When a C atom (in C12H33N4Zr; bonded to 3 H and C; one of 4 alike) of reacted Zr(NEtMe)4 (turned into C12H33N4Zr (with H from the slab, on Ga and O)) on amorphous InGaZnO4 with a surface OH density of 6.9 nm⁻² (adsorbate coverage of 0.43 per nm²) is calculated with HSE06 ΔSCF on r²SCAN+rVV10 geometries (remark: its lab check passed, but had no case like this; one small patch, and a learned potential made the glass; the surface is metastable, as it has a lower form; other products may be lower), the BE(C 1s) relative to E_vac of the surface prior to adsorption (single-line experimental calibration) is 289.58 eV.
When gaseous CoCp(py) (name: (cyclopentadienyl)(pyridine)cobalt) is calculated with ωB97M-V//ωB97X-D3(BJ), the ground-state spin multiplicity (2S + 1) is 3.